| compound | space group | system | theory | remark | result |
|---|---|---|---|---|---|
| gas-phase dissociative electron attachment e⁻ + MeNHNH2 → NH2NHCH2⁻ (as loosely held pieces) + H | - | parent molecule: methylhydrazine | PBE0-D3(BJ)//ωB97X-D3(BJ) | not checked against measurements | thermochemical threshold at 0 K 2.65 eV |
| substitutional nitrogen impurity (N_O) in amorphous In-Ga-Zn-O of composition In:Ga:Zn = 2:1:1 | - | in place of an O atom that had two Ga neighbors at 1.83 and 1.84 Å and one Zn neighbor at 2.03 Å | DFT (r2SCAN) | a learned potential made the glass; not checked against measurements, and a related check on crystals missed; a single hole may be bound too weakly; one site in one model | effective correlation energy U_eff 0.12 eV |
| one Rh atom on free-standing pristine monolayer 1T-SnS2 | - | where it lands | r2SCAN+rVV10 | - | total magnetization 1 μ_B |
| F on O's site in amorphous In2O3 | - | mean over sites, Fermi level at the conduction band minimum, against ½F2 and ½O2 | HISS | a learned potential made the glass; not checked against measurements; the sites that gave a value needn't be typical; some sites trap no further electrons; some of its traps are shallow in r2SCAN, and may ionise in a larger cell | formation energy in charge state -1 0.78 eV |
| 2,2,6,6-tetramethyl-3,5-heptanedione (enol) adsorbed on bare Mo(110) | - | adsorbed without dissociation, 0.65/nm² | vdW-DF2 | - | d_min(O_ads-Mo_surf) 2.16 Å |
| α-quartz SiO2 | P3221 | C on O's site next to Sn on Si's site, charge -1, spin 1/2, about C1 symmetry, nucleus: O with 2 Si at 1.60 to 1.61 Å, 2.86 Å from the atom with the most spin | DD-PBE0 on HSE06 geometries | - | ¹⁷O Fermi contact term -6.78 MHz; ¹⁷O anisotropic HFCC A_aniso (A∥ = A_iso + 2A_aniso) -1.59 MHz; nuclear quadrupole coupling constant of ¹⁷O -5.88 MHz; spin density integrated over the atom's Voronoi cell 0.012 electrons |
| RuCp2 adsorbed on Ru(10-15) | - | - | detailed balance with unit sticking on RPBE//rev-vdW-DF2 | the same calculation in rev-vdW-DF2 missed its lab check on binding energies; some starts fell apart, so it may be short-lived | log10 of the desorption rate constant in s⁻¹ at 200 °C 9.0; log10 of the desorption rate constant in s⁻¹ at 300 °C 10.3; log10 of the desorption rate constant in s⁻¹ at 400 °C 11.2 |
| CH3C(O)O adsorbed on Rh(111) | - | - | optB88-vdW//rev-vdW-DF2 | the same calculation in rev-vdW-DF2 missed its lab check | formation energy relative to CH₄(g), H₂O(g) and H₂(g) 1.26 eV |
| an isolated pair of neutral Y and Hg atoms | - | lowest electronic state found, spin-unrestricted | scalar-relativistic r2SCAN | - | twice the total spin projection (2S_z) at 1.4 Å 3; twice the total spin projection (2S_z) at 1.5 Å 3; twice the total spin projection (2S_z) at 1.6 Å 3; twice the total spin projection (2S_z) at 1.8 Å 3; twice the total spin projection (2S_z) at 2 Å 3; twice the total spin projection (2S_z) at 2.2 Å 3 |
| Bi in place of Ba at the 180° domain wall on (100) in tetragonal BaTiO3 | - | with a and b clamped to SrTiO3, charge +1, defect at (0, 0, 0) of the non-polar parent's cell, one defect per 65 Å² of wall | r2SCAN+rVV10 | - | shortest Bi bond length at the most stable site at the domain wall 2.28 Å; Bader charge on Bi at the lowest-energy domain-wall site 1.96 e; distance from Bi to its nearest bonded neighbor in the preferred domain 2.28 Å; q_Bader(Bi) in the preferred domain 1.96 e |
| tantalum carbide TaC | Fm-3m | Ag impurity, rich limits from the elemental reference phases or the onset of spontaneous vacancy formation, neglecting secondary compound phases | DFT (r2SCAN) | this method missed its lab check | equilibrium activation energy for diffusion by the Ta vacancy mechanism, relative to its most stable site (Ta-rich limit) 7.33 eV; equilibrium activation energy Q for diffusion via C vacancies in the Ta-rich limit, measured from its lowest-energy site 3.94 eV; equilibrium activation energy Q for diffusion via Ta vacancies in the C-rich limit, measured from its lowest-energy site 6.70 eV; equilibrium activation energy for diffusion by the C vacancy mechanism, relative to its most stable site (C-rich limit) 5.83 eV |
| tetragonal P42/nmc ZrO₂ with Ge substituting 6.25% of the cations | - | -3% biaxial strain relative to the polar phase's (001) plane, lowest-energy orientation for this phase, one Zr₃₀Ge₂O₆₄ SQS cell | r2SCAN+rVV10 | - | average dynamical charge of Ge, Born (transverse) 4.00 e; average dynamical charge of Zr, Born (transverse) 5.40 e; average dynamical charge of O, Born (transverse) -2.66 e |
| In₂O₃ (cubic, Ia-3) with a substitutional Ta content of 9.5×10²⁰/cm³ (3.12% of In lattice sites) | - | neutral dopant in a periodic supercell, site coordinated by 6 O, undoped r2SCAN lattice parameters, site symmetry 2, without SOC | TASK on r2SCAN geometries | the same calculation in HSE06 missed its lab check; another form is close in energy, and other methods may prefer it | calculated doping-induced band gap change between the host-like band edges -0.003 eV |
| amorphous In-Ga-Zn oxide (In:Ga:Zn = 1:2:1) | - | O atom (bonded to 2 Ga and 1 Zn; 3.06 Å from the defect) at interstitial H (charge +1; as a hydroxyl; nearest metals Ga at 2.5 Å, In at 2.7 Å, Zn at 2.7 Å, In at 2.9 Å and Ga at 2.9 Å) | HSE06 on r2SCAN geometries | such values missed their lab check; a learned potential made the glass | C_Q(¹⁷O) 5.34 MHz |
| bare monoclinic HfO2(001) | - | reacted MoO2Cl2 (split into ClMoO2 (on Hf and O) and Cl (on Hf)), coverage 0.95 per nm² | r2SCAN on r2SCAN+rVV10 geometries | the surface is metastable, as it has a lower form; other products may be lower | vacuum-level shift upon adsorption (vs. the adsorbate-free surface) 1.11 eV |
| Lu/Ta co-doped tetragonal ZrO₂ (P42/nmc) with 3.12% Lu and 3.12% Ta on the cation sites | - | σ = 0, single SQS configuration, Zr₃₀LuTaO₆₄ | r2SCAN+rVV10 | - | average volume per cation 33.61 Å^3 |